Calculated properties

DFT (r2SCAN) run on epsilon-Cu3Sn (space group Pmmn), (121) surface finished: surface energy = 1.07 J/m2
DFT (r2SCAN) run on ScAlO3 (scandium aluminate) (space group P6_3/mmc), (10-10) facet finished: surface energy = 1.39 J/m2
DFT (r2SCAN) run on NaBiS2 (space group C2/c), (22-1) surface finished: surface energy = 0.30 J/m2
DFT (r2SCAN) run on pyrochlore TaTlO3, (100) facet finished: surface energy = 1.12 J/m2
r²SCAN+rVV10 run on BiIn2As2 (space group P-6m2), (11-20) facet finished: surface energy = 0.43 J/m2
r²SCAN+rVV10 run on Ga2GeSbAs (space group Imm2), (152) facet finished: surface energy = 0.84 J/m2
DFT (r2SCAN) run on Au3Ag2Rb (space group Cmmm), (201) facet finished: surface energy = 0.66 J/m2
r²SCAN+rVV10 run on SnO (tin monoxide) (space group R3), (11-20) facet finished: surface energy = 0.52 J/m2